Calculated properties

1. ordered Si0.5Ge0.5O2 (P1): HSE06 (remark: doubtful: it includes the strain energy of another functional's geometry) E_mix (ref. SiO2 and GeO2, both C2/c) 10.46 meV/atom
2. SiGe5O12 (P1): LDA (remark: doubtful: it includes the strain energy of another functional's geometry) E_mix (ref. SiO2 and GeO2, both C2/c) 7.066 meV/atom
3. Si2GeO6 (Cc): HSE06 (remark: doubtful: it includes the strain energy of another functional's geometry) E_mix (ref. SiO2 and GeO2, both C2/c) 7.315 meV/atom